Task: estimate the RPBE//r2SCAN+rVV10 result for the reaction Al* + 3 F* + 3 SiCl4(g) → Al vacancy + AlCl3(g) + 3 SiFCl3(g) at a top Al atom (originally bonded to 5 F) on α-AlF3(01-12) at its fivefold site (1.92 nm² cell) (remark: r2SCAN+rVV10 missed its lab check on which materials etch).
Answer: ΔE_overall per atom removed 2.47 eV

Task: estimate the ωB97M-V//r2SCAN+rVV10 result for the reaction Al* + 3 F* + SiI4(g) → Al vacancy + AlF2I(g) + SiFI3(g) at a top Al atom (originally bonded to 3 O and 3 F) on fluorinated α-Al2O3(0001) with 15.3 F/nm² (cell area 1.37 nm²) (remark: r2SCAN+rVV10 missed its lab check on which materials etch).
Answer: ΔE_overall per atom removed 4.42 eV

Q: What does ωB97M-V//r2SCAN+rVV10 give for the etch reaction HfO2(s) + 4 iPrOH(g) → Hf(OiPr)4(g) + 2 H2O(g) of bulk HfO2 (P21/c) (remark: only r2SCAN+rVV10 has a lab check's verdict)?
A: The ΔE_overall per atom removed is 1.87 eV.

Task: estimate the r2SCAN+rVV10 result for the etch reaction Co(s) + 2 PF3(g) → Co(PF3)2(g) of Co (bulk) (P63/mmc).
Answer: ΔE_overall per atom removed 1.95 eV

Task: estimate the RPBE//r2SCAN+rVV10 result for the reaction Hf* + 4 F* + 2 Hhfac(g) → Hf vacancy + HfF2(hfac)2(g) + 2 HF(g) at a top Hf atom (originally bonded to 6 F) on HfF4(100) (1.52 nm² cell) (remark: r2SCAN+rVV10 missed its lab check on which materials etch).
Answer: ΔE_overall per atom removed 1.13 eV

Task: estimate the ωB97M-V//r2SCAN+rVV10 result for the etch reaction 1/2 In2O3(s) + 3 HCl(g) + DME(g) → InCl3(DME)(g) + 1.5 H2O(g) (DME = 1,2-dimethoxyethane) of crystalline In2O3 (Ia-3) (remark: only r2SCAN+rVV10 has a lab check's verdict; the last uptake includes an O atom's return to its site).
Answer: ΔE_overall per atom removed -1.46 eV

Q: What does ωB97M-V//r2SCAN+rVV10 give for the reaction Mg* + 2 Cl* + NH3(g) → Mg vacancy + MgCl(NH2)(g) + HCl(g) at a top Mg atom (originally bonded to 5 Cl) on MgCl2(10-14) (1.56 nm² cell) (remark: r2SCAN+rVV10 missed its lab check on which materials etch)?
A: The ΔE_overall per atom removed is 4.86 eV.

Q: What does r2SCAN+rVV10 give for the etch reaction NiCl2(s) + 2 HI(g) → NiI2(g) + 2 HCl(g) of crystalline NiCl2 (R-3m)?
A: The ΔE_overall per atom removed is 2.11 eV.

Q: What does HSE06-D3(BJ)//r2SCAN+rVV10 give for the reaction Al* + 3 F* + 2 Hhfac(g) → Al vacancy + AlF(hfac)2(g) + 2 HF(g) at a top Al atom (originally bonded to 4 F and 2 O) on AlOF in the amorphous phase (with surface reconstruction, 1.39 nm² surface cell) (remark: r2SCAN+rVV10 missed its lab check on which materials etch; one site of one small amorphous model)?
A: The ΔE_overall per atom removed is 4.24 eV.

Q: What does RPBE//r2SCAN+rVV10 give for the reaction Mg* + 2 Htfac(g) → Mg vacancy holding 2 H + Mg(tfac)2(g) (tfac = trifluoroacetylacetonate) at a top Mg atom (originally bonded to 5 O) on pristine MgO(100) surface (cell area 1.41 nm²) (remark: r2SCAN+rVV10 missed its lab check on which materials etch)?
A: The ΔE_overall per atom removed is -0.15 eV.

Task: estimate the RPBE//r2SCAN+rVV10 result for the etch reaction Ru(s) + 3 Hhfac(g) → Ru(hfac)3(g) + 1.5 H2(g) of Ru (bulk) (P63/mmc) (remark: only r2SCAN+rVV10 has a lab check's verdict).
Answer: ΔE_overall per atom removed 1.28 eV

Q: What does r2SCAN+rVV10 give for the reaction Zn* + 2 F* + HNMe2(g) → Zn vacancy + ZnF(NMe2)(g) + HF(g) at a top Zn atom (originally bonded to 4 F and 1 O) on fluorine-passivated wurtzite ZnO(10-10) with 11.9 fluorine atoms per nm² (cell area 1.34 nm²) (remark: this method missed its lab check on which materials etch; the surface is metastable, as it has a lower form)?
A: The ΔE_overall per atom removed is 3.33 eV.

Q: What does rev-vdW-DF2//r2SCAN+rVV10 give for the reaction Sn* + 4 F* + Si(CH3)3(OCH3)(g) → Sn vacancy + SnF3(OCH3)(g) + SiF(CH3)3(g) at a top Sn atom (originally bonded to 5 O and 1 F) on fluorinated rutile SnO2(110), with 9.3 F per nm² (1.29 nm² cell) (remark: r2SCAN+rVV10 missed its lab check on which materials etch; its electronic state is in doubt; sensitive to the slab's thickness)?
A: The ΔE_overall per atom removed is 4.37 eV.

Q: What does rev-vdW-DF2//r2SCAN+rVV10 give for the reaction Zn* + 2 F* + HI(g) → Zn vacancy + ZnFI(g) + HF(g) at a top Zn atom (originally bonded to 5 F) on (110)-oriented ZnF2 surface (cell area 1.65 nm²) (remark: r2SCAN+rVV10 missed its lab check on which materials etch)?
A: The ΔE_overall per atom removed is 2.22 eV.

Q: What does RPBE//r2SCAN+rVV10 give for the etch reaction SnF4(s) + H(Me2amd)(g) → SnF3(Me2amd)(g) + HF(g) (Me2amd = N,N'-dimethylacetamidinate) of crystalline SnF4 (I4/mmm) (remark: only r2SCAN+rVV10 has a lab check's verdict)?
A: The ΔE_overall per atom removed is -0.11 eV.

Q: What does rev-vdW-DF2//r2SCAN+rVV10 give for the reaction Ga* + 3 F* + Sn(acac)2(g) → Ga vacancy + GaF2(acac)(g) + SnF(acac)(g) at a top Ga atom (originally bonded to 5 F) on (01-12) GaF3 at the fivefold site (cell area 2.01 nm²) (remark: r2SCAN+rVV10 missed its lab check on which materials etch)?
A: The ΔE_overall per atom removed is 2.56 eV.

Q: What does RPBE//r2SCAN+rVV10 give for the etch reaction Ir(s) + 3 Hhfac(g) → Ir(hfac)3(g) + 1.5 H2(g) of bulk Ir (Fm-3m) (remark: only r2SCAN+rVV10 has a lab check's verdict)?
A: The ΔE_overall per atom removed is 1.59 eV.

Q: What does r2SCAN+rVV10 give for the etch reaction ScF3(s) + C2H6(g) → ScF2(C2H5)(g) + HF(g) of bulk ScF3 (Pm-3m)?
A: The ΔE_overall per atom removed is 6.33 eV.

Task: estimate the rev-vdW-DF2//r2SCAN+rVV10 result for the reaction La* + 3 F* + PMe3(g) → La vacancy + LaF3(PMe3)(g) at a top La atom (originally bonded to 9 F) on LaF3(0001) (1.33 nm² cell) (remark: not checked against measurements).
Answer: ΔE_overall per atom removed 4.50 eV

Task: estimate the rev-vdW-DF2//r2SCAN+rVV10 result for the reaction Hf* + 4 F* + 3 SiCl4(g) → Hf vacancy + HfFCl3(g) + 3 SiFCl3(g) at a top Hf atom (originally bonded to 6 F) on HfF4 in the amorphous phase (cell area 1.39 nm²) (remark: r2SCAN+rVV10 missed its lab check on which materials etch; one site of one small amorphous model).
Answer: ΔE_overall per atom removed 1.42 eV

Q: What does HSE06-D3(BJ)//r2SCAN+rVV10 give for the etch reaction LiF(s) + NH3(g) → LiF(NH3)(g) of crystalline LiF (Fm-3m) (remark: only r2SCAN+rVV10 has a lab check's verdict)?
A: The ΔE_overall per atom removed is 2.22 eV.

Q: What does RPBE//r2SCAN+rVV10 give for the reaction Zr* + 4 F* + pyridine(g) → Zr vacancy + ZrF4(py)(g) (py = pyridine) at a top Zr atom (originally bonded to 6 F) on (-111) face of β-ZrF4 (cell area 1.80 nm²) (remark: not checked against measurements)?
A: The ΔE_overall per atom removed is -0.12 eV.

Q: What does RPBE//r2SCAN+rVV10 give for the etch reaction 1/2 Ga2O3(s) + 3 HCOOH(g) → Ga(HCOO)3(g) + 1.5 H2O(g) of crystalline Ga2O3 (C2/m) (remark: only r2SCAN+rVV10 has a lab check's verdict)?
A: The ΔE_overall per atom removed is -0.04 eV.

Q: What does RPBE//r2SCAN+rVV10 give for the etch reaction LaCl3(s) + 2 iPrOH(g) → LaCl(OiPr)2(g) + 2 HCl(g) of bulk LaCl3 (P63/m) (remark: only r2SCAN+rVV10 has a lab check's verdict)?
A: The ΔE_overall per atom removed is 2.54 eV.

Q: What does r2SCAN+rVV10 give for the reaction Hf* + 4 F* + 4 Hacac(g) → Hf vacancy + Hf(acac)4(g) + 4 HF(g) at a top Hf atom (originally bonded to already come out onto the surface, 6.3 Å from its site, and has 6 F) on fluorine-terminated m-HfO2(-111) with a F surface density of 18.3 nm⁻² (with surface reconstruction, 1.31 nm² surface cell) (remark: this method missed its lab check on which materials etch; the surface has many rebuilt forms, and lower ones may exist; the surface is metastable, as it has a lower form)?
A: The ΔE_overall per atom removed is 2.81 eV.

Q: What does ωB97M-V//r2SCAN+rVV10 give for the etch reaction CoCl2(s) + CH4(g) → CoCl(CH3)(g) + HCl(g) of crystalline CoCl2 (R-3m) (remark: only r2SCAN+rVV10 has a lab check's verdict)?
A: The ΔE_overall per atom removed is 4.30 eV.

Q: What does r2SCAN+rVV10 give for the reaction Rh* + 3 Hhfac(g) → Rh(hfac)3(g) + 1.5 H2(g) at the added Rh atom (originally bonded to 3 Rh) on Rh(111) with an adatom (1.55 nm² cell) (remark: not checked against measurements; r2SCAN+rVV10's magnetism here may be an artefact)?
A: The ΔE_overall per atom removed is -1.37 eV.

Task: estimate the RPBE//r2SCAN+rVV10 result for the etch reaction Ag(s) + HI(g) + PMe3(g) → AgI(PMe3)(g) + 0.5 H2(g) of bulk Ag (Fm-3m) (remark: only r2SCAN+rVV10 has a lab check's verdict).
Answer: ΔE_overall per atom removed -0.90 eV

Q: What does r2SCAN+rVV10 give for the etch reaction InF3(s) + 3 HNMe2(g) → In(NMe2)3(g) + 3 HF(g) of crystalline InF3 (R-3c)?
A: The ΔE_overall per atom removed is 5.47 eV.